Relaxed structures from a DFT study of BCl3 adsorbed on bare Nb(110)

They can include metastable forms and reference structures, such as a clean host or a free molecule. Learned potentials proposed many of the starting structures, and made any amorphous part.

A slab (BCl3Nb64), relaxed in r2SCAN+rVV10 with the first 32 atoms held:
68
Lattice="11.4108 0 0 -3.8036 10.7582 0 0 0 28" pbc="T T F"
Nb 0.951 1.345 5
Nb 3.804 1.345 5
Nb 6.656 1.345 5
Nb 9.509 1.345 5
Nb 0 4.034 5
Nb 2.853 4.034 5
Nb 5.705 4.034 5
Nb 8.558 4.034 5
Nb -0.951 6.724 5
Nb 1.902 6.724 5
Nb 4.755 6.724 5
Nb 7.607 6.724 5
Nb -1.902 9.413 5
Nb 0.951 9.413 5
Nb 3.804 9.413 5
Nb 6.656 9.413 5
Nb 0 0 7.329
Nb 2.853 0 7.329
Nb 5.705 0 7.329
Nb 8.558 0 7.329
Nb -0.951 2.689 7.329
Nb 1.902 2.689 7.329
Nb 4.755 2.689 7.329
Nb 7.607 2.689 7.329
Nb -1.902 5.379 7.329
Nb 0.951 5.379 7.329
Nb 3.804 5.379 7.329
Nb 6.656 5.379 7.329
Nb -2.853 8.069 7.329
Nb 0 8.069 7.329
Nb 2.853 8.069 7.329
Nb 5.705 8.069 7.329
Nb 0.944 1.35 9.625
Nb 9.521 1.348 9.615
Nb 0.002 4.022 9.615
Nb 8.58 4.019 9.639
Nb 6.651 1.338 9.663
Nb 3.788 1.358 9.651
Nb 2.85 4.043 9.658
Nb 5.738 4.023 9.666
Nb -0.946 6.731 9.663
Nb 1.895 6.738 9.707
Nb 4.759 6.721 9.674
Nb 7.629 6.697 9.666
Nb -1.919 9.424 9.651
Nb 0.927 9.43 9.702
Nb 3.788 9.415 9.707
Nb 6.648 9.413 9.659
Nb 2.778 0.053 11.911
Nb 5.591 0.095 11.945
Nb 11.379 0.053 11.9
Nb 7.672 2.646 11.874
Nb -0.911 2.662 11.89
Nb 1.841 2.703 11.9
Nb 4.774 2.654 11.878
Nb -1.839 5.333 11.874
Nb 3.811 5.283 11.868
Nb 6.719 5.335 11.944
Nb -2.813 8.063 11.878
Nb -0.127 8.145 11.945
Nb 5.799 8.094 11.867
Nb 8.576 0.055 11.963
Nb 0.906 5.344 11.963
Nb 2.945 8.003 12.039
B 4.94 6.593 13.292
Cl 1.291 7.035 13.812
Cl 3.308 9.885 13.811
Cl 4.972 6.584 15.065

A slab (BCl3Nb64), relaxed in rev-vdW-DF2 with the first 32 atoms held:
68
Lattice="11.4062 0 0 -3.8021 10.7539 0 0 0 27.9888" pbc="T T F"
Nb 0.951 1.345 4.998
Nb 3.803 1.345 4.998
Nb 6.653 1.345 4.998
Nb 9.505 1.345 4.998
Nb 0 4.032 4.998
Nb 2.852 4.032 4.998
Nb 5.703 4.032 4.998
Nb 8.555 4.032 4.998
Nb -0.951 6.721 4.998
Nb 1.901 6.721 4.998
Nb 4.753 6.721 4.998
Nb 7.604 6.721 4.998
Nb -1.901 9.409 4.998
Nb 0.951 9.409 4.998
Nb 3.803 9.409 4.998
Nb 6.653 9.409 4.998
Nb 0 0 7.326
Nb 2.852 0 7.326
Nb 5.703 0 7.326
Nb 8.555 0 7.326
Nb -0.951 2.688 7.326
Nb 1.901 2.688 7.326
Nb 4.753 2.688 7.326
Nb 7.604 2.688 7.326
Nb -1.901 5.377 7.326
Nb 0.951 5.377 7.326
Nb 3.803 5.377 7.326
Nb 6.653 5.377 7.326
Nb -2.852 8.066 7.326
Nb 0 8.066 7.326
Nb 2.852 8.066 7.326
Nb 5.703 8.066 7.326
Nb 8.565 4.026 9.649
Nb -0.941 6.713 9.649
Nb 4.753 6.717 9.644
Nb 7.604 6.721 9.643
Nb 6.658 9.411 9.644
Nb 0.969 1.335 9.68
Nb 6.636 1.349 9.69
Nb 9.51 1.347 9.669
Nb 3.787 1.355 9.709
Nb 0.006 4.028 9.69
Nb 2.866 4.018 9.68
Nb 5.702 4.022 9.662
Nb 1.9 6.715 9.668
Nb -1.891 9.414 9.662
Nb 0.94 9.424 9.69
Nb 3.79 9.418 9.665
Nb 7.654 2.679 11.881
Nb 10.382 2.73 11.916
Nb 3.818 5.35 11.852
Nb 0.887 5.432 11.916
Nb 6.643 5.372 11.853
Nb 9.485 5.391 11.907
Nb 0.026 8.021 11.881
Nb 2.878 8.049 11.903
Nb -2.851 8.077 11.853
Nb 5.716 8.056 11.879
Nb -3.771 10.748 11.852
Nb 1.963 10.71 11.908
Nb 4.776 10.734 11.903
Nb 1.914 2.679 12.023
Nb 2.849 0.003 12.082
Nb 4.748 2.69 12.082
B 3.184 1.781 13.951
Cl 3.012 0.021 14.643
Cl 4.785 2.53 14.643
Cl 1.723 2.813 14.605

A slab (BCl3Nb64), relaxed in vdW-DF2 with the first 32 atoms held:
68
Lattice="11.7131 0 0 -3.9044 11.0433 0 0 0 28.742" pbc="T T F"
Nb 0.976 1.381 5.133
Nb 3.905 1.381 5.133
Nb 6.832 1.381 5.133
Nb 9.761 1.381 5.133
Nb 0 4.141 5.133
Nb 2.929 4.141 5.133
Nb 5.856 4.141 5.133
Nb 8.785 4.141 5.133
Nb -0.976 6.902 5.133
Nb 1.952 6.902 5.133
Nb 4.881 6.902 5.133
Nb 7.809 6.902 5.133
Nb -1.952 9.662 5.133
Nb 0.976 9.662 5.133
Nb 3.905 9.662 5.133
Nb 6.832 9.662 5.133
Nb 0 0 7.523
Nb 2.929 0 7.523
Nb 5.856 0 7.523
Nb 8.785 0 7.523
Nb -0.976 2.76 7.523
Nb 1.952 2.76 7.523
Nb 4.881 2.76 7.523
Nb 7.809 2.76 7.523
Nb -1.952 5.521 7.523
Nb 0.976 5.521 7.523
Nb 3.905 5.521 7.523
Nb 6.832 5.521 7.523
Nb -2.929 8.283 7.523
Nb 0 8.283 7.523
Nb 2.929 8.283 7.523
Nb 5.856 8.283 7.523
Nb 1 1.371 9.936
Nb 6.815 1.386 9.941
Nb 9.763 1.383 9.927
Nb 0.006 4.137 9.944
Nb 2.944 4.121 9.936
Nb 5.853 4.13 9.92
Nb 8.794 4.136 9.904
Nb -0.968 6.895 9.905
Nb 1.95 6.898 9.927
Nb 4.883 6.897 9.899
Nb 7.809 6.9 9.899
Nb -1.943 9.669 9.919
Nb 0.964 9.677 9.941
Nb 3.895 9.669 9.922
Nb 6.837 9.662 9.899
Nb 3.89 1.389 9.969
Nb 7.854 2.756 12.184
Nb 10.666 2.804 12.214
Nb 3.926 5.497 12.154
Nb 6.823 5.515 12.163
Nb 9.748 5.531 12.217
Nb 0.913 5.571 12.215
Nb 0.02 8.242 12.184
Nb -2.927 8.295 12.162
Nb 2.953 8.269 12.212
Nb 5.872 8.271 12.189
Nb -3.874 11.032 12.154
Nb 2.02 10.995 12.195
Nb 4.901 11.023 12.212
Nb 1.994 2.733 12.333
Nb 2.912 0.003 12.406
Nb 4.871 2.776 12.408
B 3.238 1.856 14.361
Cl 1.769 2.898 15.035
Cl 3.073 0.065 15.064
Cl 4.873 2.598 15.065

A slab (BCl3Nb64), relaxed in rev-vdW-DF2 with the first 32 atoms held:
68
Lattice="11.4062 0 0 -3.8021 10.7539 0 0 0 27.9888" pbc="T T F"
Nb 0.951 1.345 4.998
Nb 3.803 1.345 4.998
Nb 6.653 1.345 4.998
Nb 9.505 1.345 4.998
Nb 0 4.032 4.998
Nb 2.852 4.032 4.998
Nb 5.703 4.032 4.998
Nb 8.555 4.032 4.998
Nb -0.951 6.721 4.998
Nb 1.901 6.721 4.998
Nb 4.753 6.721 4.998
Nb 7.604 6.721 4.998
Nb -1.901 9.409 4.998
Nb 0.951 9.409 4.998
Nb 3.803 9.409 4.998
Nb 6.653 9.409 4.998
Nb 0 0 7.326
Nb 2.852 0 7.326
Nb 5.703 0 7.326
Nb 8.555 0 7.326
Nb -0.951 2.688 7.326
Nb 1.901 2.688 7.326
Nb 4.753 2.688 7.326
Nb 7.604 2.688 7.326
Nb -1.901 5.377 7.326
Nb 0.951 5.377 7.326
Nb 3.803 5.377 7.326
Nb 6.653 5.377 7.326
Nb -2.852 8.066 7.326
Nb 0 8.066 7.326
Nb 2.852 8.066 7.326
Nb 5.703 8.066 7.326
Nb 9.505 1.345 9.63
Nb 0.932 1.36 9.637
Nb 0.001 4.033 9.627
Nb 2.845 4.039 9.637
Nb 8.576 4.021 9.637
Nb -0.943 6.717 9.637
Nb 6.644 1.343 9.663
Nb 3.783 1.368 9.676
Nb 5.719 4.023 9.667
Nb 1.906 6.728 9.678
Nb 4.783 6.711 9.723
Nb 7.633 6.711 9.675
Nb -1.915 9.422 9.667
Nb 0.931 9.435 9.723
Nb 3.797 9.402 9.681
Nb 6.655 9.4 9.663
Nb -0.009 0.023 11.885
Nb 2.721 0.101 11.938
Nb 8.603 0.068 11.896
Nb -0.94 2.703 11.904
Nb 1.846 2.743 11.903
Nb 4.71 2.729 11.861
Nb 7.629 2.688 11.885
Nb -1.831 5.344 11.903
Nb 6.792 5.288 11.938
Nb 0.938 5.359 11.898
Nb -2.799 8.039 11.861
Nb 2.819 8.02 11.867
Nb 5.747 0.03 12.014
Nb 3.818 5.314 11.969
Nb -0.065 8.059 11.969
Nb 5.716 8.117 12.014
B 3.826 9.443 13.325
Cl 5.319 6.274 13.799
Cl 0.34 9.795 13.799
Cl 3.502 8.984 15.016

A slab (BCl3Nb64), relaxed in vdW-DF2 with the first 32 atoms held:
68
Lattice="11.7131 0 0 -3.9044 11.0433 0 0 0 28.742" pbc="T T F"
Nb 0.976 1.381 5.133
Nb 3.905 1.381 5.133
Nb 6.832 1.381 5.133
Nb 9.761 1.381 5.133
Nb 0 4.141 5.133
Nb 2.929 4.141 5.133
Nb 5.856 4.141 5.133
Nb 8.785 4.141 5.133
Nb -0.976 6.902 5.133
Nb 1.952 6.902 5.133
Nb 4.881 6.902 5.133
Nb 7.809 6.902 5.133
Nb -1.952 9.662 5.133
Nb 0.976 9.662 5.133
Nb 3.905 9.662 5.133
Nb 6.832 9.662 5.133
Nb 0 0 7.523
Nb 2.929 0 7.523
Nb 5.856 0 7.523
Nb 8.785 0 7.523
Nb -0.976 2.76 7.523
Nb 1.952 2.76 7.523
Nb 4.881 2.76 7.523
Nb 7.809 2.76 7.523
Nb -1.952 5.521 7.523
Nb 0.976 5.521 7.523
Nb 3.905 5.521 7.523
Nb 6.832 5.521 7.523
Nb -2.929 8.283 7.523
Nb 0 8.283 7.523
Nb 2.929 8.283 7.523
Nb 5.856 8.283 7.523
Nb 0.959 1.398 9.893
Nb 3.884 1.403 9.93
Nb 6.824 1.377 9.92
Nb 9.761 1.38 9.887
Nb 0.003 4.145 9.884
Nb 5.872 4.133 9.925
Nb 8.807 4.13 9.893
Nb 2.922 4.15 9.895
Nb -0.966 6.899 9.895
Nb 1.958 6.91 9.93
Nb 7.837 6.891 9.93
Nb -1.965 9.675 9.925
Nb 3.9 9.657 9.932
Nb 6.833 9.653 9.92
Nb 4.912 6.893 9.984
Nb 0.957 9.69 9.984
Nb -0.005 0.024 12.187
Nb 2.788 0.112 12.247
Nb 8.822 0.052 12.206
Nb -0.968 2.772 12.207
Nb 1.901 2.818 12.211
Nb 4.839 2.795 12.161
Nb 7.833 2.765 12.187
Nb 6.985 5.426 12.247
Nb -1.881 5.492 12.211
Nb 0.973 5.516 12.206
Nb 2.902 8.245 12.172
Nb -2.882 8.255 12.161
Nb 5.905 0.023 12.321
Nb 3.911 5.455 12.287
Nb -0.065 8.266 12.288
Nb 5.862 8.336 12.32
B 3.924 9.69 13.659
Cl 5.476 6.417 14.189
Cl 0.321 10.062 14.19
Cl 3.725 9.407 15.424
